Calculated properties

IrSi [Pnma], Re on Ir's site, rich limits set by the pure elements or spontaneous vacancies, ignoring other compounds by PBEsol on r²SCAN geometries (remark: not checked against measurements) → solution energy (Ir-rich, Re from bulk Re) 1.35 eV, solution energy (Si-rich, Re from bulk Re) -0.11 eV
monoclinic HfO2 with a fluorinated (001) face carrying bridging fluorine at an areal density of 7.6 nm⁻², surface Hf atom (bonded to 4 O and 2 F, and to N of the adsorbate; 1.0 Å below the adsorbate-free surface's top heavy atom) beside intact adsorbed pyridine, at a coverage of 0.95/nm² by r²SCAN ΔSCF on r²SCAN+rVV10 geometries (remark: its lab check passed, but had no case like this; one of several forms of this termination; the surface is metastable, as it has a lower form; its calibration, in a metal, may not carry over; less sure for a transition metal in a compound) → core-level Hf 4f7/2 binding energy (from the vacuum level of the adsorbate-free surface, calibrated to one measured line) 22.58 eV
the gas-phase dissociative electron attachment e⁻ + La(NHMe)3 → La(NHMe)2⁻ + NHMe by r²SCAN-D4//ωB97X-D3(BJ) (remark: not checked against measurements) → thermochemical threshold energy at 0 K 2.90 eV
amorphous SiOCN containing 11 atomic percent hydrogen (modeled as Si40O40N18C10H14), one triplet O2 molecule, at one cell's bottleneck, in a ring of 12 Si, 5 C, 4 N and 3 O atoms, centred 1.34 Å from the nearest atom of the undisturbed glass, closest contact O to H 2.14 Å by transition-state theory on r²SCAN+rVV10 (remark: not checked against measurements; the glass is a bond-switching model; the search can miss sites where the gas takes an electron or reacts; the barrier is only a lower bound for its path; uncertain by an order of magnitude or more; a real film may be far more permeable) → log10 of the permeability in mol/(m s Pa) (that cell's, dilute gas, 25 °C) -23.5, log10 of the permeability in mol/(m s Pa) (that cell's, dilute gas, 200 °C) -20.3, log10 of the permeability in mol/(m s Pa) (that cell's, dilute gas, 400 °C) -18.6
N(CH3)2/D0_23-ZrAl3(110) (Al-terminated) by rev-vdW-DF2 → shortest bond from adsorbate N to surface Al 2.01 Å, C-H bond length within the adsorbate 1.10 Å, C-N bond length within the adsorbate 1.49 Å
amorphous InGaZnO4 of low density (5.24 g/cm³), Ga atom (with a share of the trapped electrons; neighbours O at 1.88, 1.89 and 1.93 Å; nearest metal Ga at 2.56 Å; 1.48 Å from the defect) at an O vacancy with one H 2.8 Å away (charge -1; as H on metal; the missing O was bonded to 2 Ga and 2 Zn; the metals nearest to the vacant site are Ga at 1.5 Å, Ga at 1.6 Å, Zn at 2.5 Å, Zn at 2.8 Å and Ga at 3.6 Å) by HSE06 on r²SCAN geometries (remark: such values missed their lab check; a learned potential made the glass; metals trap two of the electrons, and in HSE06 such forms are almost never as stable as charge +1) → quadrupole coupling C_Q of ⁷¹Ga 22.2 MHz, field-gradient asymmetry η 0.81
α-cristobalite SiO2(101) with 4.9 single silanols per nm², band of the O-H stretch of hydrogen-bonded OH bonded to Si (one mode per cell) at the reacting site after the step O-HfCl3* + iPrOH → O-HfCl2(OiPr)* + HCl (earlier: HfCl4 binds at O-H and loses Cl as HCl), 1.6 nm² cell by DFT (PBEsol) (remark: not checked against measurements; another conformer than in r2SCAN+rVV10; the product may have lower forms; rough, from few k-points) → infrared intensity (per cell, summed over both in-plane directions) 820 km/mol
the reaction SiF2N(CH3)2* → N(CH3)2* + SiF2* on Si-terminated ZrSi2(021) (axes c < a < b) by RPBE//rev-vdW-DF2 → activation barrier from the adsorbed reactant 0.86 eV
cubic Y2O3 [Ia-3], Cu on Y's site, charge 0, spin 1, on the Y site with 6 O at a mean 2.28 Å, about S6 symmetry, nucleus: Cu with 6 O at 2.13 Å, part of the defect and with the most spin by hybrid DFT (HSE06) (remark: transition-metal guests' couplings missed their lab check; the orbital term is left out, and may be large) → axial ⁶³Cu hyperfine coupling b (A∥ = a + 2b) -23.5 MHz
W_Ga-F complex near the a-HfO2/a-InGaZnO4 interface, 1.4 Å from interface 1 on the amorphous InGaZnO4 side by hybrid DFT (HSE06) (remark: one site in one model; includes a wider rearrangement of the stack; not checked against measurements) → binding energy (positive if bound) relative to interstitial F 5.0 Å into the amorphous InGaZnO4 (Fermi level at the VBM of amorphous InGaZnO4) -0.17 eV, binding energy (positive if bound) relative to interstitial F 5.0 Å into the amorphous InGaZnO4 (Fermi level at mid-gap of amorphous InGaZnO4) -0.17 eV, binding energy (positive if bound) relative to interstitial F 5.0 Å into the amorphous InGaZnO4 (Fermi level at the CBM of amorphous InGaZnO4) -0.17 eV
gas-phase proton-transfer reaction TaBr5 + PH3 → Ta(PH2)Br4 + HBr by transition-state theory with Eckart tunneling on PW6B95-D3(BJ)//ωB97X-D3(BJ) (remark: the same calculation in ωB97M-V missed its lab check on rates) → log10 of the rate constant in cm³ molecule⁻¹ s⁻¹ (100 °C, high-pressure limit) -25.3, log10 of the rate constant in cm³ molecule⁻¹ s⁻¹ (200 °C, high-pressure limit) -22.8, log10 of the rate constant in cm³ molecule⁻¹ s⁻¹ (300 °C, high-pressure limit) -21.2, log10 of the rate constant in cm³ molecule⁻¹ s⁻¹ (400 °C, high-pressure limit) -20.0
4H-carborundum, O_i-Ga_Si pair, 4H polytype, charge 0, spin 1/2, on the quasi-cubic site of Si, about Cs symmetry, nucleus: Si with 1 O at 1.65 Å and 3 C at 1.84 to 1.85 Å, 2.63 Å from the atom with the most spin by PBEsol on HSE06 geometries → net spin on the atom (in its Voronoi cell) 0.016 electrons
amorphous InGaO_x (In/Ga = 2/1), Ga atom (bonded to 4 O; 2.79 Å from the defect) at an O vacancy (charge +2; the missing O was bonded to 1 In and 2 Ga; nearest metals Ga at 2.1 Å, In at 2.2 Å, Ga at 2.6 Å, Ga at 2.8 Å and In at 3.6 Å) by DFT (r2SCAN) (remark: such values missed their lab check; a learned potential made the glass; includes a lasting rearrangement of the glass; the sign means little, as η is near 1) → quadrupole coupling C_Q of ⁷¹Ga 20.6 MHz, field-gradient asymmetry η 0.95
cobalt cluster (n = 3) on a bare GaN(10-10) substrate, minimum-energy configuration found, non-reacted with the surface by rev-vdW-DF2 (remark: the same calculation in r2SCAN+rVV10 missed its lab check; the intact adatom is only metastable; a much lower form may have been missed) → binding energy per atom against isolated adatoms (positive if bound) 0.85 eV, energy to detach one atom as an isolated adatom 1.07 eV
N vacancy near the interface of Si3N4 on the polar faces of GaN, 1.4 Å into the GaN from interface 1, the Ga face, (0001), of GaN against Si3N4, at a site bonded to 4 Ga, Fermi level at the VBM of GaN, against N2 molecules by DFT (r2SCAN) (remark: one site in one model; a lower state of another sort isn't counted; not checked against measurements) → formation energy (charge -1) 6.58 eV
hafnium zirconate [Pc, monoclinic], W_Hf-La_Zr pair, ordered phase of the alloy, minimum-energy defect configuration at each q by DFT (r2SCAN) (remark: the supercell may bias an open shell's anisotropy; not checked against measurements) → lowest principal value of the elastic dipole (positive if it expands the crystal) (charge -1, Fermi level at the valence band top) 10.3 eV, middle principal value of the elastic dipole (positive if it expands the crystal) (charge -1, Fermi level at the valence band top) 15.2 eV, highest principal value of the elastic dipole (positive if it expands the crystal) (charge -1, Fermi level at the valence band top) 21.7 eV
amorphous indium gallium zinc oxide with an atomic ratio of In:Ga:Zn = 3:1:2, Zn atom (neighbours O at 1.97, 2.00, 2.04, 2.11 and 2.13 Å; nearest metal In at 3.10 Å; 2.47 Å from the defect) at interstitial H (charge +1; as a hydroxyl; nearest metals Zn at 2.3 Å, Zn at 2.5 Å, Zn at 2.8 Å, Ga at 3.1 Å and Zn at 3.1 Å) by LAK ΔSCF on r²SCAN geometries (remark: not checked against measurements; a learned potential made the glass; without the cell's charged background, about 0.2 eV higher per unit of positive charge) → core-level Zn 2p binding-energy shift (relative to its element's mean in the defect-free film) -0.22 eV
magnesium-doped wurtzite BeO (41.7% of cation sites), zero pressure, single Be28Mg20O48 SQS realization, uniform (no nucleation or domain walls) switching through the layered hexagonal structure by DFT (LDA) (remark: the same calculation in r2SCAN+rVV10 missed its lab check; real films switch at far lower fields) → intrinsic coercive field from the path's steepest slope (forward) 32.7 MV/cm, intrinsic coercive field from the path's steepest slope (backward) 40.2 MV/cm
aqueous Zr-O scission with OH⁻ as the etching species (Zr(OH)3-OZr(OH)3 cluster for ZrO2), reactants plus 6 explicit H2O, etchant conc. 1 M, hydrolysis route by ωB97M-V/C-PCM//B3LYP-D4 (remark: this method missed its lab check; includes the metal's uptake of water; the metal may hold too few waters; forms with a further bridge, which can be much lower, were left out) → Gibbs energy of the reactant complex relative to the separated reactants (25 °C) -186.8 kJ/mol, Gibbs energy of the transition state relative to the separated reactants (Zr-O breaks, 25 °C) -134.2 kJ/mol, Gibbs energy of the product complex relative to the separated reactants (25 °C) -163.0 kJ/mol
rutile stannic oxide [P42/mnm, tetragonal], Ni_Sn, charge -2, spin 1, about D2h symmetry, nucleus: O with 3 Sn at 2.04 to 2.09 Å, 4.69 Å from the atom with the most spin, mean of 2 alike by hybrid DFT (HSE06) → isotropic ¹⁷O hyperfine coupling a -3.45 MHz, axial ¹⁷O hyperfine coupling b (A∥ = a + 2b) -0.35 MHz, quadrupole coupling eQVzz/h of ¹⁷O 6.39 MHz, field-gradient asymmetry η 0.19, net spin on the atom (in its Voronoi cell) 0.004 electrons, net s spin on the atom (in its PAW sphere) 0.001 electrons
the reaction RhCp(CO)2* → RhCp(CO)* + CO* on Rh(111) by harmonic transition-state theory on r²SCAN+rVV10//rev-vdW-DF2 (remark: the same calculation in rev-vdW-DF2 missed its lab check on barriers; an adsorbate's ring lies on the surface, and has nearly left its metal; it probably has a faster way to split; the slab's lower magnetic state isn't used) → log10 of the backward rate constant in s⁻¹ (300 °C, per site at unit coverages) 5.9
zincblende SiGe, interstitial vanadium atom, an ordered alloy, charge +2, spin 3/2, about Td symmetry, nucleus: Ge with 4 Si at 2.40 to 2.46 Å and 1 V at 2.82 Å, 2.82 Å from the atom with the most spin, mean of 6 alike by hybrid DFT (HSE06) (remark: the isotropic part lacks core polarization) → isotropic ⁷³Ge hyperfine coupling a -0.18 MHz, axial ⁷³Ge hyperfine coupling b (A∥ = a + 2b) -1.26 MHz
GaP (F-43m) with C on 3.12% of the P sites (7.7×10²⁰ cm⁻³), periodic array of neutral dopants, at the undoped r2SCAN lattice, no spin-orbit coupling by LAK on r²SCAN geometries (remark: not checked against measurements) → energy of the conduction valley at L relative to the band edge (undoped host) 0.230 eV, change on doping in the energy of the conduction valley at L relative to the band edge -0.048 eV, energy of the conduction valley at Γ relative to the band edge (undoped host) 0.665 eV, change on doping in the energy of the conduction valley at Γ relative to the band edge -0.077 eV
gaseous PHBr, name: bromohydridophosphorus by binary-encounter-Bethe (BEB) theory on G0W0 levels//ωB97X-D3(BJ) (remark: not checked against measurements) → electron energy at the peak of the ionization cross section 58 eV
Ge at the coincidence interface of Cu(111) with Ta-terminated WC-type TaN(0001), one solute atom per 0.66 nm², matched at 4:3 surface cells, rotated by 30°, TaN strained by -0.6% and -0.6% by RPBE (remark: the same calculation in r2SCAN missed its lab check; an idealized interface, with no sites tried inside the TaN; the conductor would break within itself first) → Rice-Wang change in the work of separation per solute atom (negative if embrittling) (solute on the TaN fracture surface) -0.81 eV
thermal ALD of CuAl2 on Al/Cu-terminated θ-CuAl2(101) from Cu(hfac)(cod), then Al(CH3)3, then H2, doses: 10 Pa for 2 s then 100 Pa for 10 s then 100 Pa for 10 s, with 5 s purges, cod: 1,5-cyclooctadiene, hfac: hexafluoroacetylacetonate by a mean-field microkinetic model on r²SCAN+rVV10//rev-vdW-DF2 (worse than guessing on published processes) (remark: this model missed its lab check; the precursor already loosens a ligand as it lands; the model has no sink for the precursor's carbon, so any that stays limits growth; saturation is unsure, as dense layers rebuild the surface; no growth of CuAl2, with solid C favoured; that may be false, as this functional puts deposition too far uphill; the co-reactant alone keeps depositing its own metal; the cycles swing, perhaps falsely, and their mean is taken) → net Al growth per cycle (200 °C) -0.0078 atoms/nm², net Cu growth per cycle (200 °C) 0.00 atoms/nm²
Cd/1H-MoTe2 monolayer with one upper-face Te monovacancy (one Cd atom, no substrate) by rev-vdW-DF2 on r²SCAN+rVV10 geometries (remark: not checked against measurements; assumes that the spin changes freely) → barrier to pass through the sheet from where it lands (from above) 3.20 eV, barrier to pass through the sheet from where it lands (from below) 2.48 eV
gas-phase protonolysis CpNi(NO) + HI → NiI(NO) + CpH by PW6B95-D3(BJ)//ωB97X-D3(BJ) (remark: the same calculation in ωB97M-V missed its lab check on activation energies; spin-contaminated) → activation enthalpy at 298 K (from separated reactants, singlet path) 71.9 kJ/mol
hydroxylated anatase TiO2(001) at a terminal OH coverage of 4.7 nm⁻², O atom (bonded to H and O; donating an H bond to O) of intact adsorbed H2O2, at a coverage of 0.78/nm² by r²SCAN ΔSCF on r²SCAN+rVV10 geometries (remark: the real surface's full reconstruction is left out; less sure, as electrons probably drifted into a level that the hole pulls down) → core-level O 1s binding energy (from the vacuum level of the adsorbate-free surface, calibrated to one measured line) 539.34 eV, core-level O 1s binding-energy shift (relative to the substrate's own line) 3.69 eV, final-state (screening) part of the O 1s shift (relative to the substrate's own line) 1.90 eV
isolated-molecule (gas-phase) reaction Al(CH3CH(CH3)O)(CH3)I + HI → Al(CH3CH(CH3)O)I2 + CH4 by r²SCAN-D4//ωB97X-D3(BJ) (remark: the same calculation in ωB97M-V missed its lab check on activation energies) → activation enthalpy at 298 K (from separated reactants, singlet path) 7.8 kJ/mol
tetragonal germanium oxide, V_O, direction-averaged, at a neutral defect density of 1e20 cm^-3 by r²SCAN + T-matrix and Boltzmann transport (remark: this method missed its lab check; a lower structure may have been missed; this charge state may not be the stable one) → lattice thermal conductivity at 200 K 55.1 W/(m K), lattice thermal conductivity at 400 K 28.1 W/(m K), lattice thermal conductivity at 600 K 19.1 W/(m K)
ZnO(0001) (wurtzite, hydroxylated, 5.6 bridging OH/nm²), C atom (bonded to 2 H and C, and to Zn of the surface) of intact adsorbed C2H4, at a coverage of 0.92/nm² by r²SCAN ΔSCF on r²SCAN+rVV10 geometries (remark: the slab has an unscreened polarization field; the slab's own field lowers the top's lines by roughly 0.2 eV against the substrate's; a bond of the surface opens) → core-level C 1s binding energy (from the vacuum level of the adsorbate-free surface, calibrated to one measured line) 286.55 eV